We ran r²SCAN+rVV10 on the reaction Si-O + HF → Si-F + H-O of one molecule with one Si-O bond in amorphous Al2SiO5 (at one 1.57 Å bond picked for a low transition state, with the attacked Si bonded to 4 O, and the leaving O to 1 Si and 1 Al at an angle of 121° to the bond) (remark: a learned potential made the glass; other bonds change too) and found that its ΔZPE of the pre-reaction complex (vs. free molecule + bare glass) is 0.08 eV. We ran r²SCAN+rVV10 on the reaction C=C + H2O → C(OH)-CH of one molecule with one C=C bond in C96H54 model of a-C:H at 36 at% H (at one 1.34 Å bond picked as typical, with the attacked C bonded to 1 H and 2 C, and the double bond's other C to 1 H and 2 C at angles of 119° and 121° to the bond) (remark: the glass is a bond-switching model) and found that its ΔZPE of the pre-reaction complex (vs. free molecule + bare glass) is 0.09 eV, its change in zero-point energy from the isolated gas molecule and empty glass to the transition state is -0.02 eV and its zero-point vibrational energy correction to the reaction energy (isolated molecule and bare glass as reactants) is 0.21 eV. When the reaction Si-CH3 + H2O → Si-OH + CH4 of one molecule with one Si-CH3 bond in carbon-doped oxide (SiCOH) with two CH3 for every three Si (amorphous Si27C18O45H54 model) (attack on Si bonded to 3 O and 1 C, cleaving one typical 1.84 Å bond to C that carries 3 H and 1 Si, at 109°, 110° and 113° to that bond) is calculated with r²SCAN+rVV10 (remark: the glass is a bond-switching model), the ΔZPE of the pre-reaction complex (vs. free molecule + bare glass) is 0.09 eV, the change in zero-point energy from the isolated gas molecule and empty glass to the transition state is -0.03 eV and the ZPE correction to the reaction energy (relative to the free gas and the empty glass, by-product removed to the gas phase) is 0.02 eV. When the reaction Si-O + CH3OH → Si-OCH3 + H-O of one molecule with one Si-O bond in amorphous SiO2 (at one 1.61 Å bond picked as typical, with the attacked Si bonded to 4 O, and the leaving O to 2 Si at an angle of 158° to the bond) is calculated with r²SCAN+rVV10 (remark: a learned potential made the glass), the ΔZPE of the pre-reaction complex (vs. free molecule + bare glass) is 0.08 eV and the zero-point vibrational energy correction to the reaction energy (isolated molecule and bare glass as reactants) is 0.07 eV. We ran r²SCAN+rVV10 on the reaction Si-C + H2 → Si-H + H-C of one molecule with one Si-C bond in organosilicate glass (SiCOH) with CH2 as a quarter of its bridges (modelled as Si32C16O48H32) (at one 1.87 Å bond picked for a low product, with the attacked Si bonded to 2 O and 2 C, and the leaving C to 2 H and 2 Si at angles of 107°, 111° and 116° to the bond) (remark: the glass is a bond-switching model) and found that its ΔZPE of the pre-reaction complex (vs. free molecule + bare glass) is 0.03 eV and its zero-point vibrational energy correction to the reaction energy (isolated molecule and bare glass as reactants) is 0.26 eV. When the reaction Si-N + H2 → Si-H + H-N of one molecule with one Si-N bond in a-SiBCN containing 8 at.% H (Si28B24N54C8H10 cell) (one representative scissile bond (1.77 Å), attacked Si centre bound to 4 N, leaving-group N bound to 1 B and 2 Si at 110° and 130° to the scissile bond) is calculated with r²SCAN+rVV10 (remark: the glass is a bond-switching model; this glass's gap and easiest reactions may be those of defects), the ΔZPE of the pre-reaction complex (vs. free molecule + bare glass) is 0.06 eV. We ran r²SCAN+rVV10 on the reaction Si-O + HBr → Si-Br + H-O of one molecule with one Si-O bond in phosphosilicate glass with one P to eight Si (modelled as Si32P4O74) (at one 1.63 Å bond picked for a low product, with the attacked Si bonded to 4 O, and the leaving O to 2 Si at an angle of 137° to the bond) (remark: the glass is a bond-switching model) and found that its ΔZPE of the pre-reaction complex (vs. free molecule + bare glass) is 0.03 eV and its zero-point vibrational energy correction to the reaction energy (isolated molecule and bare glass as reactants) is 0.14 eV. When the reaction Al-O + H2O → Al-OH + H-O of one molecule with one Al-O bond in MgAl2O4 in the amorphous state (at a typical 1.78 Å bond making Al–O–Al angles of 112° and 117°, target Al bonded to 4 O, leaving O to 3 Al) is calculated with r²SCAN+rVV10 (remark: a learned potential made the glass; other bonds change too), the ΔZPE of the pre-reaction complex (vs. free molecule + bare glass) is 0.12 eV.